Computed values

crystal & space group & case & method & result \\
\hline
cubic HfGe2N4 & Fd-3m, No. 227 & - & vdW-DF-C09 & mh* (harmonic average over directions) 0.866 mₑ \\
wurtzite InN & P63mc & (10-10) surface, 6.1 Å film & DFT-PBEsol & surface energy per unit area 1.27 J m-2 \\